First-principles data

| Crystal | Space group | Case | Method | Result |
|---|---|---|---|---|
| NaAgMnTe2 | Cm | - | r²SCAN | minimum distance from Mn to its nearest neighbors 2.736 Å; longest center-to-vertex distance in the Mn coordination polyhedron 3.162 Å |
| ZnNa₂Br₄ | Cmmm | ε_biax = -1% in the (001) plane | HSE06 | length of lattice vector a 8.534 Å; unit-cell edge length b 11.61 Å; c lattice constant 3.994 Å; density 3.618 g cm⁻³; mean distance to the closest neighbouring atom 2.722 Å; minimum distance from Br to its nearest neighbors 2.607 Å |
| DySH | P-6m2 | - | PBEsol+SOC | theoretical band gap 0.00 eV |
| Mo₂WS₂Se₄ | Cm | - | r2SCAN+D3(BJ) | m_h* (harmonic average over directions) 0.829 m_0 |
| Ta4RhNi | I422 | - | HSE06 | ΔE_f -0.34 eV atom⁻¹ |
| IrPtRh4Ni2Al8 | Imm2 | - | PET-OMat-S (machine-learned potential) | lowest ω_opt(Γ) (< 0 if imaginary) 85.06 1/cm |
| InLaRb₂O₄ | P2/m | lattice fixed to that of Rb₂LaYO₄ | GGA-PBEsol | bulk modulus B_0 67 GPa |
| Ba₄SbTe₂I | P2 | - | HSE06 | density 4.904 g cm⁻³; mean distance to the closest neighbouring atom 3.450 Å; length of lattice vector a 8.697 Å; unit-cell edge length b 10.02 Å; c lattice constant 8.700 Å; cell angle beta (conventional cell) 109.8 degrees |